XeF₂ adsorption on GaN(0001) covered by NH₂ on 0.75 and NH₃ on 0.25 of the top Ga atoms, molecularly adsorbed at 0.95 per nm² by r2SCAN+rVV10 (remark: the slab has an unscreened polarization field; at best metastable, as a reacted form is lower in r2SCAN+rVV10) → surface deformation energy 0.01 eV, E_def(adsorbate) 0.00 eV, interaction energy of the deformed adsorbate and surface -0.35 eV, adsorption energy contribution from nonlocal vdW correlation -0.18 eV, ΔZPVE upon adsorption 0.01 eV, highest harmonic wavenumber of the adsorbate 536 cm-1
dicobalt hexacarbonyl tert-butylacetylene adsorbed on bare GaAs(110), coverage 0.74 per nm², intact by r2SCAN+rVV10 → surface deformation energy 0.01 eV, E_def(adsorbate) 0.03 eV, interaction energy of the deformed adsorbate and surface -0.83 eV, adsorption energy contribution from nonlocal vdW correlation -0.62 eV